{"formula": "Ca2IrPtN2", "sg": "Pmmm", "xc": "SevenNet-l3i5 (machine-learned potential)", "bulk modulus [GPa]": 90}
{"formula": "TiSn2S4Se2", "sg": "P-3m1, no. 164", "xc": "r²SCAN+rVV10", "bulk modulus [GPa]": 36}
{"formula": "BaGa2Sb", "sg": "P4mm, no. 99", "xc": "PET-OMat-S (machine-learned potential)", "bulk modulus [GPa]": 31}
{"formula": "AgAlSO5", "sg": "C2/c, no. 15", "xc": "MACE-MPA-0 (machine-learned potential)", "bulk modulus [GPa]": 75}
{"formula": "MoZnAl2", "sg": "I-4m2", "xc": "HISS", "bulk modulus [GPa]": 157}
{"formula": "Mg3GeO", "sg": "Pm-3m, no. 221", "xc": "SOGGA", "bulk modulus [GPa]": 83}
{"formula": "VNbWC3", "sg": "I4mm, no. 107", "xc": "DFT-PBEsol", "bulk modulus [GPa]": 330}
{"formula": "Ti3C2N", "sg": "P-3m1, no. 164", "xc": "DFT-PBEsol", "bulk modulus [GPa]": 279}